Relaxed structures from a DFT study of Mo(PhMe)2 adsorbed on Mo(110) precovered with 9.1 CO per nm²

They can include metastable forms and reference structures, such as a clean host or a free molecule. Learned potentials proposed many of the starting structures, and made any amorphous part.

A slab (C30H16Mo101O16), relaxed in rev-vdW-DF2 with the first 50 atoms held:
163
Lattice="13.6343 0 0 -4.5448 12.8545 0 0 0 30" pbc="T T F"
Mo 0 0 6
Mo 2.727 0 6
Mo 5.454 0 6
Mo 8.181 0 6
Mo 10.907 0 6
Mo -0.909 2.571 6
Mo 1.818 2.571 6
Mo 4.545 2.571 6
Mo 7.272 2.571 6
Mo 9.998 2.571 6
Mo -1.818 5.142 6
Mo 0.909 5.142 6
Mo 3.636 5.142 6
Mo 6.363 5.142 6
Mo 9.089 5.142 6
Mo -2.727 7.713 6
Mo 0 7.713 6
Mo 2.727 7.713 6
Mo 5.454 7.713 6
Mo 8.181 7.713 6
Mo -3.636 10.284 6
Mo -0.909 10.284 6
Mo 1.818 10.284 6
Mo 4.545 10.284 6
Mo 7.272 10.284 6
Mo 0.909 1.286 8.226
Mo 3.636 1.286 8.226
Mo 6.363 1.286 8.226
Mo 9.089 1.286 8.226
Mo 11.816 1.286 8.226
Mo 0 3.856 8.226
Mo 2.727 3.856 8.226
Mo 5.454 3.856 8.226
Mo 8.181 3.856 8.226
Mo 10.907 3.856 8.226
Mo -0.909 6.427 8.226
Mo 1.818 6.427 8.226
Mo 4.545 6.427 8.226
Mo 7.272 6.427 8.226
Mo 9.999 6.427 8.226
Mo -1.818 8.998 8.226
Mo 0.909 8.998 8.226
Mo 3.636 8.998 8.226
Mo 6.363 8.998 8.226
Mo 9.089 8.998 8.226
Mo -2.727 11.569 8.226
Mo 0 11.569 8.226
Mo 2.727 11.569 8.226
Mo 5.454 11.569 8.226
Mo 8.181 11.569 8.226
Mo 2.722 0.026 10.41
Mo 9.994 2.53 10.42
Mo 12.721 2.562 10.419
Mo 0.909 5.147 10.441
Mo 6.355 5.145 10.449
Mo -2.727 7.73 10.447
Mo 8.188 7.709 10.44
Mo 1.839 10.285 10.448
Mo 4.568 10.261 10.442
Mo 9.99 10.286 10.41
Mo 6.382 12.827 10.442
Mo -4.538 12.853 10.434
Mo 5.433 0.017 10.462
Mo 1.829 2.594 10.46
Mo 4.551 2.578 10.461
Mo 7.248 2.58 10.476
Mo -1.812 5.142 10.476
Mo 3.64 5.136 10.473
Mo 9.067 5.105 10.453
Mo 0.001 7.688 10.46
Mo 2.737 7.706 10.456
Mo 5.47 7.705 10.455
Mo -0.899 10.293 10.461
Mo 7.284 10.273 10.46
Mo 3.627 12.852 10.473
Mo 0.892 1.261 12.64
Mo 3.636 1.292 12.646
Mo 9.086 1.315 12.575
Mo 8.216 3.84 12.596
Mo 2.736 3.869 12.599
Mo -0.898 6.439 12.616
Mo -1.824 9.031 12.605
Mo -2.73 11.576 12.623
Mo -0.023 11.6 12.581
Mo 2.723 11.594 12.568
Mo 6.385 1.232 12.706
Mo 11.836 1.305 12.665
Mo 5.425 3.8 12.713
Mo 0.066 3.91 12.671
Mo 10.959 3.912 12.675
Mo 4.537 6.386 12.698
Mo 1.816 6.461 12.695
Mo 10.039 6.492 12.69
Mo 0.906 9.033 12.69
Mo 3.657 9.015 12.686
Mo 6.375 8.981 12.698
Mo 9.105 9.015 12.689
Mo 8.198 11.547 12.69
Mo 5.477 11.572 12.668
Mo 7.288 6.393 12.753
C 10.887 7.564 14.212
C -0.045 9.838 14.271
C 4.528 12.283 14.289
C 10.927 1.91 14.364
C 8.542 5.982 14.386
C 0.835 7.101 14.369
C 2.771 9.676 14.389
C 0.192 1.521 14.532
C 0.864 4.24 14.493
C 11.456 4.677 14.488
C 3.552 6.493 14.469
C 6.255 6.783 14.475
C 5.595 9.549 14.487
C 7.455 12.025 14.519
C 8.551 9.328 14.623
C -2.916 11.669 14.642
C 3.98 3.056 14.68
C 4.77 0.674 14.825
H 8.445 3.25 14.841
C 3.654 1.621 14.877
C 5.341 3.533 15.036
H 3.178 3.757 14.958
C 6.132 1.163 15.08
H 2.632 1.289 15.071
H 0.027 12.48 15.078
C 6.408 2.577 15.264
O -2.439 7.897 15.311
H 6.886 0.443 15.407
H 5.463 4.556 15.398
O -0.347 10.166 15.366
O 4.219 12.517 15.407
O 10.63 2.019 15.496
O 8.764 5.877 15.537
O 0.497 7.217 15.486
O 2.554 9.976 15.504
O 1.135 4.344 15.63
O 11.647 4.943 15.607
O 3.355 6.465 15.627
O 6.093 6.839 15.638
O 5.426 9.711 15.631
O 0.035 1.584 15.687
C 7.762 3.023 15.704
O 7.257 12.147 15.66
O 8.427 9.367 15.774
O -2.946 11.735 15.801
H 8.28 2.232 16.26
H 7.711 3.94 16.303
Mo 4.772 2.058 16.694
H 2.642 4.908 17.864
H 2.878 0.123 18.109
H 2.085 2.506 18.064
H 4.316 5.48 18.073
C 3.585 0.934 18.291
C 3.135 2.291 18.275
C 4.957 0.651 18.506
C 4.038 3.374 18.466
C 3.553 4.793 18.465
H 0.767 12.474 18.489
C 5.422 3.073 18.635
C 5.876 1.72 18.665
H 6.137 3.891 18.74
H 6.941 1.508 18.773
H 3.321 5.102 19.497

A slab (C30H16Mo101O16), relaxed in rev-vdW-DF2 with the first 50 atoms held:
163
Lattice="13.6343 0 0 -4.5448 12.8545 0 0 0 30" pbc="T T F"
Mo 0 0 6
Mo 2.727 0 6
Mo 5.454 0 6
Mo 8.181 0 6
Mo 10.907 0 6
Mo -0.909 2.571 6
Mo 1.818 2.571 6
Mo 4.545 2.571 6
Mo 7.272 2.571 6
Mo 9.998 2.571 6
Mo -1.818 5.142 6
Mo 0.909 5.142 6
Mo 3.636 5.142 6
Mo 6.363 5.142 6
Mo 9.089 5.142 6
Mo -2.727 7.713 6
Mo 0 7.713 6
Mo 2.727 7.713 6
Mo 5.454 7.713 6
Mo 8.181 7.713 6
Mo -3.636 10.284 6
Mo -0.909 10.284 6
Mo 1.818 10.284 6
Mo 4.545 10.284 6
Mo 7.272 10.284 6
Mo 0.909 1.286 8.226
Mo 3.636 1.286 8.226
Mo 6.363 1.286 8.226
Mo 9.089 1.286 8.226
Mo 11.816 1.286 8.226
Mo 0 3.856 8.226
Mo 2.727 3.856 8.226
Mo 5.454 3.856 8.226
Mo 8.181 3.856 8.226
Mo 10.907 3.856 8.226
Mo -0.909 6.427 8.226
Mo 1.818 6.427 8.226
Mo 4.545 6.427 8.226
Mo 7.272 6.427 8.226
Mo 9.999 6.427 8.226
Mo -1.818 8.998 8.226
Mo 0.909 8.998 8.226
Mo 3.636 8.998 8.226
Mo 6.363 8.998 8.226
Mo 9.089 8.998 8.226
Mo -2.727 11.569 8.226
Mo 0 11.569 8.226
Mo 2.727 11.569 8.226
Mo 5.454 11.569 8.226
Mo 8.181 11.569 8.226
Mo 8.178 0.005 10.433
Mo 10.883 0.018 10.445
Mo 7.286 2.572 10.411
Mo 12.7 2.587 10.438
Mo 9.083 5.146 10.411
Mo 11.809 5.148 10.441
Mo 0.898 5.151 10.449
Mo 3.616 5.154 10.444
Mo -2.707 7.715 10.438
Mo 2.728 7.712 10.443
Mo 5.445 7.717 10.443
Mo 4.534 10.286 10.447
Mo 0.913 12.836 10.424
Mo 1.791 2.566 10.452
Mo 4.538 2.569 10.472
Mo 9.987 2.578 10.453
Mo 6.348 5.129 10.456
Mo 0.004 7.729 10.465
Mo 8.187 7.735 10.457
Mo -3.618 10.271 10.457
Mo -0.908 10.28 10.478
Mo 1.803 10.273 10.465
Mo 7.263 10.309 10.451
Mo -4.542 12.85 10.472
Mo -1.798 12.845 10.458
Mo 0.915 1.268 12.566
Mo 3.644 1.261 12.594
Mo 6.344 1.271 12.623
Mo 5.466 3.831 12.599
Mo 0.905 9.002 12.648
Mo 9.113 9.011 12.578
Mo 8.196 11.57 12.568
Mo 9.072 1.295 12.701
Mo 11.797 1.299 12.668
Mo 2.716 3.829 12.68
Mo 8.145 3.828 12.679
Mo -0.017 3.85 12.684
Mo 10.882 3.869 12.672
Mo -0.923 6.427 12.682
Mo 1.795 6.428 12.671
Mo 4.538 6.422 12.677
Mo 7.28 6.417 12.68
Mo 10.004 6.436 12.665
Mo -1.825 9.011 12.676
Mo 3.626 9.015 12.673
Mo 6.381 9.014 12.685
Mo -2.741 11.584 12.693
Mo -0.005 11.574 12.674
Mo 2.714 11.588 12.666
Mo 5.441 11.583 12.684
C 12.761 0.603 14.283
C 3.669 3.062 14.276
C 7.45 8.49 14.307
C 0.836 3.138 14.378
C 5.383 5.685 14.365
C 8.151 5.821 14.422
C 6.366 10.997 14.386
C 9.801 0.698 14.5
C 11.536 3.343 14.525
C -0.118 5.936 14.466
C 2.618 5.943 14.462
C 10.814 6.293 14.499
C 4.375 8.454 14.477
C 3.345 11.14 14.526
C 6.406 0.979 14.623
C 8.448 3.118 14.562
H 1.613 8.523 14.562
C -2.698 10.037 14.833
C -1.226 12.095 14.816
C -2.572 11.502 14.945
C -1.507 9.195 15.027
C -0.047 11.238 15.021
H 3.416 0.296 15.098
H 9.97 9.604 15.112
C -0.18 9.789 15.1
H -3.442 12.124 15.185
H 0.885 11.693 15.35
O 13.104 0.353 15.39
O 3.998 2.739 15.365
H -1.639 8.173 15.378
O 7.934 8.47 15.386
C 1.001 8.94 15.438
O 1.053 2.825 15.489
O 5.563 5.35 15.473
O 6.709 10.925 15.506
O 9.985 0.576 15.645
O 8.291 5.732 15.579
O 0.029 5.81 15.624
O 2.792 5.814 15.612
O 4.576 8.315 15.621
O 8.499 2.97 15.713
O 11.701 3.2 15.669
O 10.962 6.313 15.663
O 3.49 11.061 15.686
O 6.378 0.848 15.779
H 0.7 8.035 15.981
H 1.75 9.502 16.009
Mo -1.5 10.744 16.693
H -3.76 12.231 18.159
H 3.02 0.516 18.256
H 9.728 9.731 18.291
C -2.857 11.643 18.338
C -2.941 10.231 18.386
C -1.594 12.288 18.364
H 0.671 8.274 18.503
C -1.746 9.457 18.544
H 1.648 9.773 18.498
C -0.407 11.505 18.537
H -1.811 8.368 18.578
H 0.565 12.002 18.563
C -0.481 10.094 18.7
C 0.761 9.284 18.925
H 0.936 9.174 20.008

A slab (C30H16Mo101O16, net moment 0.9 μB), relaxed in rev-vdW-DF2 with the first 50 atoms held:
163
Lattice="13.6343 0 0 -4.5448 12.8545 0 0 0 30" pbc="T T F"
Mo 0 0 6
Mo 2.727 0 6
Mo 5.454 0 6
Mo 8.181 0 6
Mo 10.907 0 6
Mo -0.909 2.571 6
Mo 1.818 2.571 6
Mo 4.545 2.571 6
Mo 7.272 2.571 6
Mo 9.998 2.571 6
Mo -1.818 5.142 6
Mo 0.909 5.142 6
Mo 3.636 5.142 6
Mo 6.363 5.142 6
Mo 9.089 5.142 6
Mo -2.727 7.713 6
Mo 0 7.713 6
Mo 2.727 7.713 6
Mo 5.454 7.713 6
Mo 8.181 7.713 6
Mo -3.636 10.284 6
Mo -0.909 10.284 6
Mo 1.818 10.284 6
Mo 4.545 10.284 6
Mo 7.272 10.284 6
Mo 0.909 1.286 8.226
Mo 3.636 1.286 8.226
Mo 6.363 1.286 8.226
Mo 9.089 1.286 8.226
Mo 11.816 1.286 8.226
Mo 0 3.856 8.226
Mo 2.727 3.856 8.226
Mo 5.454 3.856 8.226
Mo 8.181 3.856 8.226
Mo 10.907 3.856 8.226
Mo -0.909 6.427 8.226
Mo 1.818 6.427 8.226
Mo 4.545 6.427 8.226
Mo 7.272 6.427 8.226
Mo 9.999 6.427 8.226
Mo -1.818 8.998 8.226
Mo 0.909 8.998 8.226
Mo 3.636 8.998 8.226
Mo 6.363 8.998 8.226
Mo 9.089 8.998 8.226
Mo -2.727 11.569 8.226
Mo 0 11.569 8.226
Mo 2.727 11.569 8.226
Mo 5.454 11.569 8.226
Mo 8.181 11.569 8.226
Mo 5.447 0.01 10.435
Mo 8.159 0.01 10.447
Mo 7.277 2.572 10.441
Mo -1.812 5.14 10.434
Mo 3.648 5.121 10.437
Mo 0.927 5.175 10.436
Mo 6.388 5.156 10.434
Mo -2.721 7.699 10.441
Mo -0.016 7.735 10.426
Mo 5.436 7.686 10.405
Mo -0.911 10.281 10.435
Mo 1.806 10.3 10.434
Mo 7.29 10.316 10.412
Mo -1.805 12.839 10.433
Mo 0.015 0.02 10.477
Mo 1.817 2.554 10.466
Mo 4.55 2.566 10.465
Mo 10.001 2.571 10.454
Mo 12.71 2.587 10.456
Mo 9.112 5.129 10.451
Mo 2.721 7.724 10.471
Mo 8.176 7.719 10.509
Mo 4.546 10.27 10.502
Mo 9.997 10.261 10.454
Mo 6.348 12.848 10.455
Mo 0.935 1.292 12.593
Mo -0.905 6.427 12.639
Mo 1.788 6.424 12.588
Mo 4.56 6.421 12.592
Mo 7.255 6.403 12.585
Mo 3.618 9.001 12.589
Mo 9.093 8.979 12.594
Mo 5.44 11.552 12.591
Mo 8.177 11.55 12.619
Mo 3.621 1.26 12.656
Mo 6.379 1.288 12.709
Mo 9.078 1.271 12.681
Mo 11.795 1.266 12.663
Mo -0.013 3.81 12.68
Mo 5.418 3.792 12.69
Mo 2.712 3.917 12.692
Mo 8.162 3.859 12.687
Mo 10.891 3.854 12.717
Mo 10.018 6.409 12.706
Mo -1.819 9.013 12.694
Mo 0.888 8.989 12.682
Mo -2.705 11.582 12.687
Mo -0.01 11.572 12.668
Mo 2.69 11.569 12.693
Mo 6.356 8.993 12.818
C -0.849 2.662 14.074
C 4.476 2.72 14.103
C 5.422 7.794 14.131
C 7.25 10.207 14.136
C 9.869 0.494 14.366
C 7.252 4.394 14.424
C 2.016 4.666 14.428
C 9.098 7.081 14.375
C 3.479 10.815 14.395
C -3.151 12.51 14.415
C 1.566 8.3 14.461
C -2.53 9.61 14.505
C 6.995 0.875 14.599
C 10.188 4.166 14.584
C -1.339 6.693 14.607
C 0.265 11.302 14.675
O 12.402 1.748 14.835
O 3.886 1.938 14.864
O 4.882 7.106 14.977
O 7.767 10.921 14.98
O 1.231 0.068 15.504
O 10.117 0.128 15.456
O 6.952 4.645 15.529
O 1.809 5.016 15.528
O 8.739 7.335 15.464
O 3.794 10.518 15.485
O 1.855 8.034 15.561
O -2.814 9.728 15.633
O 7.146 0.768 15.748
O 10.014 4.234 15.74
O -1.492 6.779 15.758
O 0.357 11.205 15.826
H -0.892 4.196 16.291
H 0.571 2.171 16.506
H 7.872 12.766 16.864
H 10.627 1.705 17.063
C -0.32 4.035 17.203
C 0.513 2.888 17.325
H 6.905 11.682 17.867
C 7.669 12.476 17.901
H 1.793 0.607 18.023
C 10.864 1.771 18.124
H 3.154 1.724 18.181
H -1.084 5.821 18.182
C -0.431 4.954 18.278
H 8.584 12.05 18.336
H 9.75 3.62 18.404
C 1.251 2.638 18.517
C 2.172 1.456 18.606
C 11.709 0.779 18.712
C 10.363 2.862 18.892
Mo -1.002 2.862 19.02
C 0.273 4.704 19.486
H 2.325 1.141 19.648
C 1.102 3.55 19.604
C 12.066 0.93 20.085
C 10.717 2.988 20.263
H 0.163 5.382 20.332
H 12.75 0.211 20.538
H 1.623 3.352 20.542
H 10.37 3.844 20.841
C 11.578 2.025 20.859
H 11.887 2.136 21.898

A slab (C30H16Mo101O16, net moment 0.9 μB), relaxed in rev-vdW-DF2 with the first 50 atoms held:
163
Lattice="13.6343 0 0 -4.5448 12.8545 0 0 0 30" pbc="T T F"
Mo 0 0 6
Mo 2.727 0 6
Mo 5.454 0 6
Mo 8.181 0 6
Mo 10.907 0 6
Mo -0.909 2.571 6
Mo 1.818 2.571 6
Mo 4.545 2.571 6
Mo 7.272 2.571 6
Mo 9.998 2.571 6
Mo -1.818 5.142 6
Mo 0.909 5.142 6
Mo 3.636 5.142 6
Mo 6.363 5.142 6
Mo 9.089 5.142 6
Mo -2.727 7.713 6
Mo 0 7.713 6
Mo 2.727 7.713 6
Mo 5.454 7.713 6
Mo 8.181 7.713 6
Mo -3.636 10.284 6
Mo -0.909 10.284 6
Mo 1.818 10.284 6
Mo 4.545 10.284 6
Mo 7.272 10.284 6
Mo 0.909 1.286 8.226
Mo 3.636 1.286 8.226
Mo 6.363 1.286 8.226
Mo 9.089 1.286 8.226
Mo 11.816 1.286 8.226
Mo 0 3.856 8.226
Mo 2.727 3.856 8.226
Mo 5.454 3.856 8.226
Mo 8.181 3.856 8.226
Mo 10.907 3.856 8.226
Mo -0.909 6.427 8.226
Mo 1.818 6.427 8.226
Mo 4.545 6.427 8.226
Mo 7.272 6.427 8.226
Mo 9.999 6.427 8.226
Mo -1.818 8.998 8.226
Mo 0.909 8.998 8.226
Mo 3.636 8.998 8.226
Mo 6.363 8.998 8.226
Mo 9.089 8.998 8.226
Mo -2.727 11.569 8.226
Mo 0 11.569 8.226
Mo 2.727 11.569 8.226
Mo 5.454 11.569 8.226
Mo 8.181 11.569 8.226
Mo 5.448 0.01 10.435
Mo 8.16 0.011 10.447
Mo 7.278 2.572 10.441
Mo -1.812 5.14 10.434
Mo 3.648 5.121 10.437
Mo 0.927 5.176 10.435
Mo 6.388 5.157 10.434
Mo -2.72 7.699 10.441
Mo -0.016 7.735 10.426
Mo 5.437 7.686 10.405
Mo -0.911 10.281 10.434
Mo 1.806 10.301 10.434
Mo 7.29 10.317 10.412
Mo -1.805 12.84 10.433
Mo 0.015 0.02 10.477
Mo 1.817 2.554 10.465
Mo 4.551 2.566 10.465
Mo 10.001 2.572 10.454
Mo 12.71 2.588 10.456
Mo 9.112 5.129 10.452
Mo 2.721 7.725 10.471
Mo 8.176 7.72 10.509
Mo 4.547 10.271 10.503
Mo 9.996 10.261 10.454
Mo 6.348 12.849 10.456
Mo 0.935 1.294 12.593
Mo -0.904 6.428 12.64
Mo 1.789 6.427 12.587
Mo 4.561 6.422 12.592
Mo 7.256 6.404 12.585
Mo 3.618 9.002 12.589
Mo 9.093 8.98 12.594
Mo 5.441 11.553 12.591
Mo 8.178 11.552 12.618
Mo 3.621 1.261 12.656
Mo 6.38 1.289 12.709
Mo 9.08 1.271 12.683
Mo 11.796 1.267 12.663
Mo -0.011 3.812 12.678
Mo 5.42 3.792 12.689
Mo 2.714 3.919 12.69
Mo 8.163 3.859 12.688
Mo 10.893 3.854 12.718
Mo 10.018 6.409 12.706
Mo -1.819 9.014 12.694
Mo 0.888 8.991 12.681
Mo -2.704 11.583 12.686
Mo -0.009 11.573 12.667
Mo 2.691 11.57 12.694
Mo 6.356 8.995 12.819
C -0.84 2.66 14.073
C 4.479 2.72 14.103
C 5.42 7.796 14.131
C 7.25 10.21 14.136
C 9.87 0.504 14.373
C 7.254 4.394 14.424
C 2.048 4.689 14.428
C 9.098 7.08 14.374
C 3.484 10.819 14.395
C -3.138 12.515 14.415
C 1.562 8.313 14.466
C -2.535 9.614 14.502
C 6.994 0.875 14.599
C 10.193 4.168 14.586
C -1.346 6.707 14.604
C 0.263 11.309 14.676
O 12.412 1.746 14.835
O 3.888 1.939 14.865
O 4.878 7.107 14.975
O 7.766 10.925 14.979
O 1.25 0.073 15.504
O 10.119 0.145 15.465
O 6.953 4.644 15.529
O 1.857 5.054 15.526
O 8.739 7.335 15.463
O 3.8 10.524 15.485
O 1.848 8.053 15.568
O -2.819 9.732 15.63
O 7.144 0.767 15.749
O 10.021 4.235 15.742
O -1.503 6.798 15.755
O 0.354 11.214 15.827
H -0.864 4.209 16.258
H 0.632 2.208 16.463
H 7.928 12.799 16.839
H 10.689 1.729 17.078
C -0.275 4.064 17.162
C 0.578 2.93 17.278
H 6.998 11.708 17.869
C 7.757 12.507 17.881
H 1.911 0.677 17.967
H 3.253 1.82 18.098
C 10.947 1.795 18.134
H -1.046 5.847 18.139
C -0.379 4.991 18.231
H 8.687 12.089 18.29
H 9.829 3.638 18.44
C 2.283 1.536 18.539
C 1.34 2.702 18.458
C 11.81 0.807 18.703
C 10.456 2.882 18.914
Mo -0.908 2.896 18.997
C 0.348 4.759 19.429
C 1.196 3.62 19.541
H 2.458 1.23 19.58
C 12.194 0.959 20.069
C 10.836 3.008 20.278
H 0.243 5.443 20.271
H 12.893 0.244 20.507
H 1.737 3.438 20.471
C 11.715 2.05 20.855
H 10.495 3.861 20.864
H 12.045 2.162 21.888
